With HSE06 (relaxed in HSE06), we obtain for Cl_O in amorphous In-Ga-Zn-O (In:Ga:Zn = 1:3:6) (remark: a learned potential made the glass; not checked against measurements) a standard deviation over sites of the reaction energy for filling the O vacancy from ½Cl₂ (charge 0 when empty, +1 when filled, Fermi level at the CBM) of 0.76 eV and a standard deviation over sites of the reaction energy for filling the O vacancy from ½Cl₂ (charge +2 when empty, +1 when filled, Fermi level at the CBM) of 0.58 eV.

With HISS, we obtain for a substitutional fluorine impurity (F_O) in an amorphous oxide of In and Zn in the atomic ratio 1:1 (remark: a learned potential made the glass; not checked against measurements; the sites that gave a value needn't be typical) a standard deviation over sites of the reaction energy for filling the O vacancy from ½F₂ (charge 0 when empty, +1 when filled, Fermi level at the CBM) of 0.43 eV.

Calculations on N_O in amorphous In-Ga-Zn-O (In:Ga:Zn = 4:1:1) with HSE06 (remark: a learned potential made the glass; not checked against measurements, and a related check on crystals missed; only 7 of 14 sites gave a value; the sites that gave a value needn't be typical) yield a standard deviation over sites of the reaction energy for filling the O vacancy from ½N₂ (charge 0 when empty, -1 when filled, Fermi level at the CBM) of 0.43 eV.

With DD-PBE0, we obtain for one Cl atom replacing one O atom in a-InGaZnO₄ cooled at a rate of 270 K ps⁻¹ (remark: a learned potential made the glass; not checked against measurements; the sites that gave a value needn't be typical) a standard deviation over sites of the reaction energy for filling the O vacancy from ½Cl₂ (charge 0 when empty, +1 when filled, Fermi level at the CBM) of 0.54 eV and a standard deviation over sites of the reaction energy for filling the O vacancy from ½Cl₂ (charge +2 when empty, +1 when filled, Fermi level at the CBM) of 1.03 eV.

With HSE06, we obtain for N_O in amorphous In-Ga-Zn-O (In:Ga:Zn = 2:1:2) (remark: a learned potential made the glass; not checked against measurements, and a related check on crystals missed) a standard deviation over sites of the reaction energy for filling the O vacancy from ½N₂ (charge 0 when empty, -1 when filled, Fermi level at the CBM) of 0.48 eV and a standard deviation over sites of the reaction energy for filling the O vacancy from ½N₂ (charge +2 when empty, -1 when filled, Fermi level at the CBM) of 0.79 eV.

With HSE06 (relaxed in HSE06), we obtain for N on O's site in amorphous In-Zn oxide (In:Zn = 2:1) (remark: a learned potential made the glass; not checked against measurements, and a related check on crystals missed; the sites that gave a value needn't be typical) a standard deviation over sites of the reaction energy for filling the O vacancy from ½N₂ (charge 0 when empty, -1 when filled, Fermi level at the CBM) of 0.61 eV.

With r2SCAN, we obtain for Cl_O in amorphous In-Ga-Zn-O (In:Ga:Zn = 5:1:3) (remark: a learned potential made the glass; not checked against measurements; the sites that gave a value needn't be typical) a standard deviation over sites of the reaction energy for filling the O vacancy from ½Cl₂ (charge 0 when empty, +1 when filled, Fermi level at the CBM) of 0.57 eV and a standard deviation over sites of the reaction energy for filling the O vacancy from ½Cl₂ (charge +2 when empty, +1 when filled, Fermi level at the CBM) of 0.81 eV.

Calculations on Cl on O's site in amorphous Ga2O3 with HSE06 (remark: a learned potential made the glass; not checked against measurements) yield a standard deviation over sites of the reaction energy for filling the O vacancy from ½Cl₂ (charge 0 when empty, +1 when filled, Fermi level at the CBM) of 0.57 eV and a standard deviation over sites of the reaction energy for filling the O vacancy from ½Cl₂ (charge +2 when empty, +1 when filled, Fermi level at the CBM) of 0.97 eV.

Calculations on Cl on O's site in amorphous In-Zn oxide (In:Zn = 1:2) with HSE06 (remark: a learned potential made the glass; not checked against measurements; the sites that gave a value needn't be typical) yield a standard deviation over sites of the reaction energy for filling the O vacancy from ½Cl₂ (charge 0 when empty, +1 when filled, Fermi level at the CBM) of 0.45 eV and a standard deviation over sites of the reaction energy for filling the O vacancy from ½Cl₂ (charge +2 when empty, +1 when filled, Fermi level at the CBM) of 0.63 eV.

With HSE06, we obtain for the O-site N dopant in a-In₂O₃ (remark: a learned potential made the glass; not checked against measurements, and a related check on crystals missed; the sites that gave a value needn't be typical) a standard deviation over sites of the reaction energy for filling the O vacancy from ½N₂ (charge 0 when empty, -1 when filled, Fermi level at the CBM) of 0.36 eV and a standard deviation over sites of the reaction energy for filling the O vacancy from ½N₂ (charge +2 when empty, -1 when filled, Fermi level at the CBM) of 0.76 eV.

With DD-PBE0, we obtain for Cl on O's site in amorphous In-Ga oxide (In:Ga = 1:1) (remark: a learned potential made the glass; not checked against measurements; the sites that gave a value needn't be typical) a standard deviation over sites of the reaction energy for filling the O vacancy from ½Cl₂ (charge 0 when empty, +1 when filled, Fermi level at the CBM) of 0.56 eV.

With DD-PBE0, we obtain for a substitutional fluorine impurity (F_O) in an amorphous oxide of Ga and Zn in the atomic ratio 1:5 (remark: a learned potential made the glass; not checked against measurements) a standard deviation over sites of the reaction energy for filling the O vacancy from ½F₂ (charge 0 when empty, +1 when filled, Fermi level at the CBM) of 0.21 eV and a standard deviation over sites of the reaction energy for filling the O vacancy from ½F₂ (charge +2 when empty, +1 when filled, Fermi level at the CBM) of 0.52 eV.